Q: What does r2SCAN give for Ni3AgC (Pm-3m)?
A: The net moment is 0.19 μB per atom.